| Crystal | Case | Functional | IAO partial charge of Ni [e] | Mean partial charge per chlorine ligand in the intrinsic atomic orbital basis [e] | Average IAO charge per water ligand [e] | Intrinsic atomic orbital (IAO) charge of the most positive hydrogen [e] | Ni atomic spin density |
|---|---|---|---|---|---|---|---|
| [NiCl4(H2O)2]- in aqueous media | octahedral, S = 1/2 | ωB97M-V/SMD//B3LYP-D4 with no outer waters | 1.28 | -0.60 | 0.07 | 0.420 | 1.19 |